At the AK13 level, Si5 Sn1 (space group Imm2) (remark: doubtful) shows an electron effective mass of 0.33 m_e.
According to GGA-PBEsol, ReB2-type OsB₂ (remark: without LO-TO splitting) has a highest zone-center phonon of 720 cm-1.
At the vdW-DF level, Ca1 Ir6 La1 Ti4 (space group I4/mmm) (remark: doubtful: it includes the strain energy of another functional's geometry) shows an energy of mixing from CaTi2Ir3 and LaTi2Ir3 in the P4/mmm structure of -2.021 meV/atom.
According to r²SCAN, half-Heusler ZrIrAs (space group F-43m) has a formation energy of -1.09 eV/atom.